Calculated properties

compound & case & method & remark & quadrupole coupling C_Q of ¹⁷O [MHz] \\
\hline
low-density amorphous InGaZnO₄ (5.24 g/cm³) & O atom (bonded to 1 In and 2 Ga; 2.76 Å from the defect) at an O vacancy holding one H (charge +1; as H on metal; the missing O was bonded to 2 Ga and 1 Zn; nearest metals Ga at 1.9 Å, Zn at 2.7 Å, Ga at 3.1 Å, Zn at 3.2 Å and Ga at 3.3 Å) & LAK on r²SCAN geometries & such values missed their lab check; a learned potential made the glass & 4.11 \\